Computed values

## Au4AsF (space group P-43m)
PBE+D3(BJ) results
calculated smallest direct gap: 0.164 eV

## ZrHfO4 (space group Cmmm)
PBEsol results
lattice constant a: 6.827 Å
lattice constant b: 6.842 Å
lattice constant c: 3.220 Å
density: 7.368 g/cm³
mean distance to the nearest neighbour: 2.080 Å
shortest distance from O to its first shell of neighbours: 2.074 Å